C18H20N2Se2 (space group #2) | r2SCAN+rVV10 | nearest-neighbour C–H distance: 1.08 Å | nearest-neighbour C–N distance: 1.27 Å | C–C nearest-neighbor distance: 1.38 Å | nearest-neighbour C–Se distance: 1.90 Å
BaAg2Al (space group #194) | r2SCAN | nearest-neighbour Ag–Al distance: 2.71 Å | nearest-neighbour Ba–Ag distance: 3.39 Å
RbLaHgTe3 (space group #63) | r2SCAN+rVV10 | nearest-neighbour Hg–Te distance: 2.80 Å | nearest-neighbour La–Te distance: 3.24 Å | nearest-neighbour Rb–Te distance: 3.66 Å
Sr5P4 (space group #64) | r2SCAN+rVV10 | P–P nearest-neighbor distance: 2.31 Å | nearest-neighbour Sr–P distance: 3.03 Å
LaThTaN4 (space group #107) | r2SCAN | nearest-neighbour Ta–N distance: 2.02 Å | nearest-neighbour La–N distance: 2.25 Å | nearest-neighbour Th–N distance: 2.47 Å
Ba4Pt5P5 (space group #63) | r2SCAN | P–P nearest-neighbor distance: 2.38 Å | nearest-neighbour Pt–P distance: 2.39 Å | nearest-neighbour Ba–Pt distance: 3.26 Å
C12H8N2O9P2VZn2 (space group #2) | r2SCAN+rVV10 | nearest-neighbour H–C distance: 1.08 Å | nearest-neighbour N–C distance: 1.32 Å | C–C nearest-neighbor distance: 1.36 Å | nearest-neighbour P–O distance: 1.51 Å | nearest-neighbour V–O distance: 1.59 Å | nearest-neighbour Zn–O distance: 1.89 Å
Sr2MgPt2In3 (space group #8) | r2SCAN | nearest-neighbour Mg–Pt distance: 2.75 Å | nearest-neighbour Pt–In distance: 2.77 Å | nearest-neighbour Sr–Pt distance: 3.06 Å